Simulation summary

* Ti2CrRuN4 (P-6m2): GGA-PBEsol bulk modulus 305 GPa